r²SCAN on r²SCAN+rVV10 geometries predicts that a surface Ru atom (bonded to 2 H and 9 Ru, and to O of the adsorbate; level with the adsorbate-free surface's top heavy atom; one of 3 alike) beside reacted butanal (turned into C4H9O (with H from the slab, on Ru)) on H-covered Ru(0001) (θ = 1 ML, fcc sites) (adsorbed at a surface density of 0.99 × 10¹⁴ per cm²) (remark: other products may be lower) has a net Bader charge of the ruthenium atom in the ground state of 0.29 e and a final-state Bader charge of Ru, including the core-hole charge of -0.03 e. r²SCAN on r²SCAN+rVV10 geometries gives a surface Ru atom (bonded to 6 Al and 4 Ru, and to 2 C of the adsorbate; 0.1 Å above the adsorbate-free surface's top heavy atom) beside intact adsorbed acetylacetone (enol) on bare (110) face of RuAl (adsorbed at a surface density of 1.00 × 10¹⁴ per cm²) a net Bader charge of the ruthenium atom in the ground state of -1.33 e and a final-state Bader charge of Ru, including the core-hole charge of -1.29 e.